When chalcopyrite InCuS2 is calculated with r2SCAN, of the electrons alone, at long wavelengths, the refractive index is 3.035 and the birefringence is 0.045. Experimentally, InCuS2 (I-42d) has a refractive index of 2.6 (chalcopyrite) and a size of the birefringence of 0.0082 (ne < no).